Compound	Space group	Theory	E_mix (ref. CdGeP2 and CdGeAs2, both I-42d) [meV per atom]
CdGeAsP	I212121	LDA	5.613